DFT results

formula & system & functional & remark & binding energy with respect to atomic F (positive = exothermic binding), q = 0 → 0 [eV] & E$_{bind}$(F) (relative to the isolated atom, ε$_{F}$ at the VBM of GaN, positive if exothermic) [eV] & energy gain on capture of a neutral F atom from vacuum (Fermi level at the centre of the GaN gap, positive if exothermic) [eV] & E$_{b}$ vs. free F atom (E$_{F}$ = E$_{c}$ of GaN, > 0 if bound) [eV] \\
\hline
N vacancy with added F near the interface of Si$_{3}$N$_{4}$ on the polar faces of GaN & 1.4 Å inside the a-Si$_{3}$N$_{4}$ layer, measured from interface 2 with the N-face (000$\bar{1}$) of GaN & HISS & one site in one model; not checked against measurements & 6.07 & 6.79 & 4.77 & 4.60 \\